* Ba2MgAs2 (Ibam): DD-RSH-CAM computed band gap E_g 1.30 eV
* Au5In (P2/m): DFT (LDA) density of states within about 0.2 eV of the Fermi energy 0.309 states/eV per atom
* SrSnHf2O6 (P4/mmm): DFT-PBEsol ΔE_f -2.90 eV per atom
* V8Ta (I4/mmm), +0.75% biaxial strain in the (001) plane: DFT-PBEsol density of states within about 0.2 eV of the Fermi energy 1.637 states/eV per atom, strain energy per atom 1.235 meV per atom, mean in-plane stress (negative in compression) 2.066 GPa
* MoIr5 (Cmmm): BEEF-vdW ΔE_f -0.20 eV per atom
* aluminum titanate (Al2TiO5) (Pnnm), biaxially strained by +1% in the (010) plane: DFT-HSE06 unit-cell parameter a 7.912 Å, lattice parameter b 8.136 Å, lattice parameter c 5.870 Å, calculated density 3.196 g/cm^3, mean NN distance 1.827 Å, minimum first-shell coordination distance d_min of Ti 1.772 Å; vs lab value: unstrained Al2TiO5 (Cmcm): density 3.68 g/cm³
* Ag2Zn5Al (Pbam), biaxially strained by +3% in the (010) plane: DFT-PBEsol computed band gap E_g 0.00 eV
* C6H4F8N2O6 (P-1): r2SCAN+D3(BJ) (remark: doubtful) direction-averaged hole mass m_h (harmonic mean) 5.846 m0
* InGa2NAsP (Pm): SevenNet-0 (machine-learned potential) (remark: without LO-TO splitting) highest phonon wavenumber at q = 0 (without LO–TO splitting) 440 cm^-1
* Co7Ir (P4/mmm): DFT-r2SCAN (remark: doubtful: it relaxed to a cell whose proportions differ from the given one's by over 8%) volume per atom 11.6 Å3/atom
* HfMnCoSn (F-43m): DFT-HSE06 Voigt-Reuss-Hill Poisson ratio ν_VRH 0.223, polycrystalline longitudinal sound velocity 5.571 km s⁻¹, polycrystalline transverse sound velocity 3.327 km s⁻¹, elastic-constant Debye temperature T_D 446.4 K
* thiourea (CH4N2S) phase VI, pressurized to 2 GPa: rVV10 volume per atom 9.5 Å3/atom